Simulation summary

At the GGA-PBEsol level, Pd2PtSn [P4/mmm] (-4.5% biaxial strain parallel to (001)) shows a lowest zone-center optical phonon frequency (negative if imaginary) of 83.40 cm⁻¹.
At the HSE level, BaScZn4 [Pmmm] shows a lowest zone-center optical phonon frequency (negative if imaginary) of 72.71 cm⁻¹.
According to r²SCAN, kesterite Ag2ZnSiS4 has a lowest zone-center optical phonon frequency (negative if imaginary) of 32.14 cm⁻¹.
At the GGA-PBEsol level, CuBOSe [Cc] shows a lowest zone-center optical phonon frequency (negative if imaginary) of 36.59 cm⁻¹.
At the HSE level, AuInGa2 [P4/mmm] shows a lowest zone-center optical phonon frequency (negative if imaginary) of -28.01 cm⁻¹.
At the r²SCAN level, cubic mercury(II) telluride [F-43m] (+2.4% biaxial strain parallel to (001)) shows a lowest zone-center optical phonon frequency (negative if imaginary) of 94.35 cm⁻¹.
According to PET-OMat-S (machine-learned potential), La3Zn2Ga [P4/mmm] has a lowest zone-center optical phonon frequency (negative if imaginary) of 59.12 cm⁻¹.
At the DFT-LDA level, half-Heusler VNiSb (at p = 2.5 GPa) shows a lowest zone-center optical phonon frequency (negative if imaginary) of 216.7 cm⁻¹.
According to GGA-PBEsol, Sr2PdSn3 [Cm] has a lowest zone-center optical phonon frequency (negative if imaginary) of 66.99 cm⁻¹, an electron-phonon interaction constant lambda of 0.300 and a mean free path of electrons at 300 K of 7.786 nm.
At the r2SCAN+rVV10 level, Sn2TiS3Se3 [P3m1] shows a lowest zone-center optical phonon frequency (negative if imaginary) of 20.46 cm⁻¹.
At the HSE level, ordered Cd0.4Zn0.6S0.2Se0.8 [R3m] shows a lowest zone-center optical phonon frequency (negative if imaginary) of 29.95 cm⁻¹.
According to rVV10, TiSe2 [P63mc] has a lowest zone-center optical phonon frequency (negative if imaginary) of 20.84 cm⁻¹.
At the HSE level, InAl3AsSb3 [R3m] (on the lattice of InAl3PSb3) shows a lowest zone-center optical phonon frequency (negative if imaginary) of 55.48 cm⁻¹.
At the MACE-MPA-0+D3(BJ) (machine-learned potential) level, NaIrTe2 [P6_3/mmc] shows a lowest zone-center optical phonon frequency (negative if imaginary) of 18.50 cm⁻¹.
At the GGA-PBEsol level, LiIn3Sb2Te2 [P-4m2] shows a lowest zone-center optical phonon frequency (negative if imaginary) of 31.65 cm⁻¹.
According to PET-OMat-S (machine-learned potential), dihafnium silicide [I4/mcm] has a lowest zone-center optical phonon frequency (negative if imaginary) of 97.51 cm⁻¹.